## BaAl2Cd2 (#139)
HSE results
density of electronic states g(E) within roughly 0.2 eV on either side of the Fermi level: 0.361 states/eV per atom
G_Hill: 17.61 GPa
polycrystalline Young's modulus (Hill): 46.52 GPa
elastic stiffness constant C11: 79.90 GPa
elastic stiffness constant C12: 9.40 GPa
elastic stiffness constant C13: 36.00 GPa

## ZnYPd2 (#123)
HSEsol results
calculated band gap: 0.00 eV

## C38-type MnAlGe, +2% uniaxial strain along [001], other dimensions held
r²SCAN results
average nearest-neighbor distance ⟨dNN⟩: 2.555 Å
smallest first-neighbour distance of manganese: 2.586 Å
first-shell Mn bond distance (max.): 2.728 Å

## ordered Mg0.4Zn0.6O (#160)
PBE0 results
calculated band gap: 3.78 eV
lab value: Mg0.4Zn0.6O (alloy, wurtzite, P63mc): optical gap 4.35 eV (film, 298 K, approximate, excitonic absorption edge, barrier layers, optical transmittance)

## ordered Mg0.5Zn0.5Se (#156)
GGA-PBEsol results
εs: 8.8

## ZrNi3Si2 (#191)
GGA-PBEsol results
remark: without LO-TO splitting
highest-frequency Γ mode without LO–TO splitting: 454 cm-1

## B1 CaO, -2% biaxial strain in the (110) plane
PET-OMat-S+D3(BJ) (machine-learned potential) results
lowest optical phonon frequency at Γ (imaginary shown as negative): 274.7 cm-1

## RuRhAl2 (#123)
rSCAN results
remark: doubtful: it includes the strain energy of another functional's geometry
formation energy from the elements: -0.96 eV per atom